| formula | case | theory | remark | result |
|---|---|---|---|---|
| aqueous cleavage of the Sn-O bond of Sn(CH3)(OH)2-OSn(OH)2CH3 (a cluster model of a tin-oxo resist) by F⁻ | pathway with the entering group first bound to the metal, at 1 M etchant with 3 more explicit waters | ωB97M-V/SMD//B3LYP-D4 | this method missed its lab check; includes the metal's uptake of water; the metal may hold too few waters; forms with a further bridge, which can be much lower, were left out | ΔG of the reactant complex vs. separated reactants (25 °C) 18.4 kJ/mol; Gibbs free energy change from the separated reactants to the bond-intact intermediate bearing a new non-water ligand on the metal center at 25 °C -32.0 kJ/mol; ΔG$_{TS2}$ relative to the free reactants (Sn-O breaking, T = 25 °C) 4.5 kJ/mol; relative free energy of the product complex (PC) at 25 °C, with the sum of the isolated reactants set to zero -0.4 kJ/mol |
| bare Mo(110) versus 4H-SiC(0001), with one H on each top Si atom | initial uptake of MoO2Cl2 after the inhibitor (dimethylamino)trimethylsilane (100 Pa; a full layer wherever it stays), precursor at 10 Pa | transition-state theory on rev-vdW-DF2//r2SCAN+rVV10 (no better than guessing on published processes) | this method missed its lab check on sticking probabilities; first steps on ideal surfaces, not a film's selectivity; the limits are for a further step that takes 1 s or no time; this approach missed its lab check on selectivity; uptake on Mo(110) may be too high | lower limit of log10 of the uptake rate on Mo(110) over that on H-terminated SiC (400 °C) 11.6; lower limit of log10 of the uptake rate on Mo(110) over that on H-terminated SiC (550 °C) 10.3; upper limit of log10 of the uptake rate on Mo(110) over that on H-terminated SiC (400 °C) 13.5; upper limit of log10 of the uptake rate on Mo(110) over that on H-terminated SiC (550 °C) 14.1 |
| amorphous InGaZnO4 of low density (5.24 g/cm³) | O vacancy (charge +1; the missing O was bonded to 2 Ga and 1 Zn; nearest metals Ga at 1.7 Å, Ga at 1.8 Å, Zn at 3.3 Å, Ga at 3.9 Å and In at 3.9 Å) | r2SCAN meta-GGA | not checked against measurements; a learned potential made the glass; this form is never the stable one in HSE06 | standard deviation of the full EPR spectrum due to In, Ga and H hyperfine splittings 74.9 mT; overall ESR hyperfine broadening from In, Ga and H nuclei (standard deviation σ, single dominant nucleus excluded) 14.4 mT; spin delocalization (participation ratio, fraction of the ~170-atom cell) 0.038 |
| antipolar orthorhombic ZrO$_{2}$ (Pbca) with 6.25 cat.% Al, 6.25 cat.% Ga and charge-compensating oxygen vacancies (3.12% of O sites) | zero pressure, one Zr$_{28}$Al$_{2}$Ga$_{2}$O$_{62}$ SQS | r2SCAN+rVV10 | - | effective CN of O 3.3; average bond length of O 2.111 angstrom |